PBEsol at r2SCAN's lattice run on monoclinic ZrO2 (P21/c, no. 14), zirconium vacancy defect next to substitutional silicon on the zirconium site, charge -4, C1 symmetry, local vibrational mode: the 3rd highest of 3, mainly a stretch of O-Si (remark: its lab check passed, but had no case like this) finished: harmonic frequency = 850 cm^-1
LAK on r2SCAN geometries run on amorphous Ga-Zn-O with Ga:Zn = 1:5, O atom (bonded to 1 Ga and 3 Zn; 2.93 Å from the defect) at an O vacancy holding two H (charge +2; as one H on metal and a hydroxyl; the missing O was bonded to 4 Zn; nearest metals Zn at 1.9 Å, Zn at 1.9 Å, Zn at 2.3 Å, Zn at 2.9 Å and Zn at 3.1 Å) (remark: such values missed their lab check; a learned potential made the glass) finished: ¹⁷O C_Q = 2.54 MHz